Calculated properties

At the r2SCAN level, KTi12Ga3C6O6 (space group P-62m) shows an energy of formation of -1.65 eV per atom.